Computed values

* orthorhombic PdAg₃ (#59), (100) surface, 11.6 Å film: EAM (force field) surface formation energy 1.03 J m⁻²
* hexagonal Hf₆GaP₂ (#189), (101̄0) surface, 6.2 Å film: optB88-vdW (remark: doubtful: it includes the strain energy of another functional's geometry) surface formation energy 1.95 J m⁻²
* LaAg2Sn2 (I4/mmm), (100) surface, 9.0 Å film: hybrid DFT (HSE06) (remark: doubtful: it includes the strain energy of another functional's geometry) surface formation energy 1.07 J m⁻²
* orthorhombic HfVO₄ (#47), (100) surface, 7.7 Å film: DFT-LDA (remark: doubtful: it includes the strain energy of another functional's geometry) surface formation energy 1.88 J m⁻²